Calculated properties

Cs2IrCl4I2 (space group I4/mmm) | MACE-MPA-0 (machine-learned potential) (remark: doubtful: it relaxed to a cell whose proportions differ from the given one's by over 8%) | bulk modulus K: 9 GPa